DFT results

Formula, Space group, Case, Method, Remark, Highest phonon wavenumber at q = 0 (without LO–TO splitting) [1/cm]
BaSrHfTiO6, #25, -4.5% (001) biaxial strain, DFT-LDA, without LO-TO splitting, 930